{"formula": "CaSrSn2O6", "sg": "Amm2", "xc": "GGA-PBEsol", "volume [Å^3/atom]": 13.3}